Calculated properties

Formula, Case, Method, Remark, Energy of the final state with respect to the neutral passivated site alone and a free H2 molecule [eV]
"germanium dangling bond with two Si back-bonds and one Ge back-bond near the SiO2/Si0.25Ge0.75(001) interface, Si0.25Ge0.75 relaxed", "0.9 Å into the Si0.25Ge0.75 from interface 1, total charge 0, reaction: Ge-H + H′2 → Ge-H′ + HH′", HISS, one path at one site in one model; the products have a lower arrangement; the same calculation in HSE06 missed its lab check, 0.72